[harmonic transition-state theory on rev-vdW-DF2] Mo(NH₂)I* → Mo(NH₂)* + I* on the Mo/N-terminated β-Mo₂N(001) surface (remark: this method missed its lab check on barriers): log10 of the reverse rate constant in s⁻¹ at 300 °C, per site at unit coverages = 11.0
[r²SCAN ΔSCF on r²SCAN+rVV10 geometries] hydroxyl-terminated MgO(111) with 13.1 bridging OH groups per square nanometer, C atom (in C2F3O2; bonded to 3 F and C) of the adsorbed product of the step OH* + CF3COOH → O2CCF3* + H2O, coverage 1.09 × 10¹⁴ cm⁻² (remark: its lab check passed, but had no case like this; the product may have lower forms; less sure, as electrons probably drifted into a level that the hole pulls down): C 1s BE (vs. E_vac of the adsorbate-free surface, one-point calibration to experiment) = 295.97 eV
[B2GP-PLYP-D3(BJ)//ωB97X-D3(BJ)] gas-phase dissociative ionization e⁻ + ScHEt2 → ScEt2⁺ (rearranged) + H + 2 e⁻ (remark: not checked against measurements): Eth (thermochemical, 0 K) = 8.47 eV
[transition-state theory on r²SCAN+rVV10] OH-covered Cu₂O(100) (5.6 bridging OH per nm²), a model for native Cu oxide, MoCl5 adsorbed on a full inhibitor layer of butylphosphonic acid (bound by BuPO3H2 + OH* → PC4H10O3* + H2O; 5.6 per nm²), less one molecule per cell,, 1.43 nm² supercell (remark: not checked against measurements; its electronic state is in doubt; the adsorbed precursor is ionized, so this holds only at about one per cell; the reference layer relaxed to a lower form; with estimated vibrations): kB T² d ln k_des/dT for molecular desorption at 400 °C = 1.15 eV, log10 of the prefactor of molecular desorption in s⁻¹ at 400 °C = 16.4, lg(k_des/s⁻¹), molecular desorption, T = 250 °C = 5.3, lg(k_des/s⁻¹), molecular desorption, T = 400 °C = 7.8, lg(k_des/s⁻¹), molecular desorption, T = 550 °C = 9.3